First-principles data

Calculations on Ti$_2$V$_9$O$_{12}$ [C2] with r2SCAN+U yield a shear modulus of 85 GPa and a Young modulus of 217 GPa.
With r2SCAN meta-GGA, we obtain for HfCo3B2 [R-3m] a shear modulus of 161 GPa and a Young modulus of 403 GPa.